formula  symmetry  functional  result
cubic Nb<sub>3</sub>SiO<sub>6</sub>F<sub>6</sub>  Im-3m, no. 229  r²SCAN  spin polarisation of the current, negative for the minority spin 0.00 %; lowest plasma frequency of any direction 2.69 eV; highest plasma frequency of any direction 2.69 eV; resistivity times mean free path 27.6 10⁻¹⁶ Ω m²; resistivity times mean free path, along the best axis 27.6 10⁻¹⁶ Ω m²; resistivity times mean free path, along the worst axis 27.6 10⁻¹⁶ Ω m²
tetragonal scandium boride (ScB<sub>4</sub>)  P4/mbm, no. 127  r²SCAN  spin polarisation of the current, negative for the minority spin 0.00 %; lowest plasma frequency of any direction 2.77 eV; highest plasma frequency of any direction 4.08 eV; resistivity times mean free path 28.0 10⁻¹⁶ Ω m²; resistivity times mean free path, along the best axis 18.3 10⁻¹⁶ Ω m²; resistivity times mean free path, along the worst axis 38.0 10⁻¹⁶ Ω m²
cubic tantalum trifluoride  Pm-3m, no. 221  r²SCAN+rVV10  spin polarisation of the current, negative for the minority spin 100 %; root-mean-square Fermi velocity 3.50 10⁵ m/s; lowest plasma frequency of any direction 2.91 eV; resistivity times mean free path 20.9 10⁻¹⁶ Ω m²; resistivity times mean free path, along the best axis 20.9 10⁻¹⁶ Ω m²; resistivity times mean free path, along the worst axis 20.9 10⁻¹⁶ Ω m²
YTe2Se  Cmcm  r²SCAN  spin polarisation of the current, negative for the minority spin 0.00 %; lowest plasma frequency of any direction 0.42 eV; highest plasma frequency of any direction 8.14 eV; resistivity times mean free path 19.3 10⁻¹⁶ Ω m²; resistivity times mean free path, along the best axis 12.8 10⁻¹⁶ Ω m²; root-mean-square Fermi velocity 17.23 10⁵ m/s
tetragonal ordered Mg<sub>0.5</sub>Cd<sub>0.5</sub>In  P4/mmm, no. 123  r²SCAN+rVV10  spin polarisation of the current, negative for the minority spin 0.00 %; root-mean-square Fermi velocity 14.38 10⁵ m/s; lowest plasma frequency of any direction 9.02 eV; resistivity times mean free path 8.2 10⁻¹⁶ Ω m²; resistivity times mean free path, along the best axis 7.8 10⁻¹⁶ Ω m²; resistivity times mean free path, along the worst axis 9.0 10⁻¹⁶ Ω m²
hexagonal copper(I) telluride  P6<sub>3</sub>/mmc, no. 194  r²SCAN  spin polarisation of the current, negative for the minority spin 0.00 %; lowest plasma frequency of any direction 4.13 eV; highest plasma frequency of any direction 5.20 eV; resistivity times mean free path 13.0 10⁻¹⁶ Ω m²; resistivity times mean free path, along the best axis 10.0 10⁻¹⁶ Ω m²; resistivity times mean free path, along the worst axis 15.3 10⁻¹⁶ Ω m²
CsHf2Zr4Si3Te6  C2/m  r²SCAN  spin polarisation of the current, negative for the minority spin 0.00 %; lowest plasma frequency of any direction 0.16 eV; highest plasma frequency of any direction 3.62 eV; resistivity times mean free path 37.5 10⁻¹⁶ Ω m²; resistivity times mean free path, along the best axis 25.0 10⁻¹⁶ Ω m²; root-mean-square Fermi velocity 6.53 10⁵ m/s
monoclinic Ag<sub>3</sub>Au<sub>3</sub>In intermetallic  Cm, no. 8  r²SCAN  spin polarisation of the current, negative for the minority spin 0.00 %; lowest plasma frequency of any direction 6.88 eV; highest plasma frequency of any direction 7.97 eV; resistivity times mean free path 11.3 10⁻¹⁶ Ω m²; resistivity times mean free path, along the best axis 9.8 10⁻¹⁶ Ω m²; resistivity times mean free path, along the worst axis 13.1 10⁻¹⁶ Ω m²
tetragonal lithium aluminum hydride (LiAl<sub>3</sub>H)  P4/nmm, no. 129  r²SCAN  spin polarisation of the current, negative for the minority spin 0.00 %; lowest plasma frequency of any direction 2.07 eV; highest plasma frequency of any direction 9.92 eV; resistivity times mean free path 9.4 10⁻¹⁶ Ω m²; resistivity times mean free path, along the best axis 6.5 10⁻¹⁶ Ω m²; resistivity times mean free path, along the worst axis 94.9 10⁻¹⁶ Ω m²
hexagonal scandium molybdenum nitride (ScMoN<sub>2</sub>)  P6<sub>3</sub>/mmc, no. 194  r²SCAN  spin polarisation of the current, negative for the minority spin 0.00 %; lowest plasma frequency of any direction 3.90 eV; highest plasma frequency of any direction 4.38 eV; resistivity times mean free path 8.9 10⁻¹⁶ Ω m²; resistivity times mean free path, along the best axis 8.2 10⁻¹⁶ Ω m²; resistivity times mean free path, along the worst axis 10.5 10⁻¹⁶ Ω m²
CuAuTe  Pnma  r²SCAN  spin polarisation of the current, negative for the minority spin 0.00 %; lowest plasma frequency of any direction 1.62 eV; highest plasma frequency of any direction 2.38 eV; resistivity times mean free path 63.5 10⁻¹⁶ Ω m²; resistivity times mean free path, along the best axis 46.9 10⁻¹⁶ Ω m²; resistivity times mean free path, along the worst axis 96.7 10⁻¹⁶ Ω m²
orthorhombic Ge<sub>4</sub>S<sub>5</sub>  Immm, no. 71  r²SCAN+rVV10  spin polarisation of the current, negative for the minority spin 0.00 %; root-mean-square Fermi velocity 5.32 10⁵ m/s; lowest plasma frequency of any direction 3.22 eV; resistivity times mean free path 20.7 10⁻¹⁶ Ω m²; resistivity times mean free path, along the best axis 17.4 10⁻¹⁶ Ω m²; resistivity times mean free path, along the worst axis 25.3 10⁻¹⁶ Ω m²